ScLiZnAl (F-43m) | PBEsol+SOC (remark: without LO-TO splitting) | top optical phonon: 407 cm⁻¹
AlMg2AgO4 (I-42m) | DFT-r2SCAN (remark: without LO-TO splitting) | top optical phonon: 738 cm⁻¹